Calculated properties

* HfLaSbO6 (P312): r²SCAN static ε_r 16.7